DFT results

Within r2SCAN, a nearest-neighbor S_O–Mg_Hf pair in monoclinic HfO2 in P2_1/c (q = +2, 3-fold coordinated O site, host O–Hf bond lengths 2.04–2.14 Å) is found to have a QTAIM charge of a single O atom 3.2 Å away from the defect centre of -1.30 e, a QTAIM charge of a single O atom 3.3 Å away from the defect centre of -1.30 e, a QTAIM charge of a single O atom 3.5 Å away from the defect centre of -1.30 e, a Hf Bader charge (mean of 2 atoms, 3.6 Å from defect centre) of 2.63 e, a QTAIM charge of a single O atom 3.7 Å away from the defect centre of -1.36 e and a QTAIM charge of a single O atom 3.8 Å away from the defect centre of -1.37 e.